First-principles data

At the G0W0@ωB97X-D3(BJ)//ωB97X-D3(BJ) level, gaseous SnMe3(OPh) (name: trimethyl(phenoxo)tin) (remark: not checked against measurements) shows a binding energy of the occupied level numbered 20 from the HOMO, degenerate sets counted once of 25.8 eV and a binding energy of the occupied level numbered 21 from the HOMO, degenerate sets counted once of 30.4 eV.

According to G0W0@ωB97X-D3(BJ)//ωB97X-D3(BJ), gaseous Mg(OH)(hfac) (name: (hexafluoroacetylacetonato)(hydroxo)magnesium) (remark: not checked against measurements) has a binding energy of the occupied level numbered 20 from the HOMO, degenerate sets counted once of 24.2 eV, a binding energy of the occupied level numbered 21 from the HOMO, degenerate sets counted once of 25.1 eV, a binding energy of the occupied level numbered 22 from the HOMO, degenerate sets counted once of 26.1 eV, a binding energy of the occupied level numbered 23 from the HOMO, degenerate sets counted once of 29.2 eV, a binding energy of the occupied level numbered 24 from the HOMO, degenerate sets counted once of 33.3 eV and a binding energy of the occupied level numbered 25 from the HOMO, degenerate sets counted once of 38.6 eV.

According to G0W0@ωB97X-D3(BJ)//ωB97X-D3(BJ), gaseous ZnEt2(NHMe2) (name: (dimethylamine)diethylzinc) (remark: not checked against measurements) has a binding energy of the occupied level numbered 20 from the HOMO, degenerate sets counted once of 19.4 eV, a binding energy of the occupied level numbered 21 from the HOMO, degenerate sets counted once of 21.7 eV, a binding energy of the occupied level numbered 22 from the HOMO, degenerate sets counted once of 23.1 eV, a binding energy of the occupied level numbered 23 from the HOMO, degenerate sets counted once of 23.6 eV and a binding energy of the occupied level numbered 24 from the HOMO, degenerate sets counted once of 29.1 eV.